Task: estimate the PW91 result for KAg (space group P4/mmm) (remark: doubtful: it includes the strain energy of another functional's geometry).
Answer: energy of mixing from K and Ag in the Fm-3m structure 68.81 meV/atom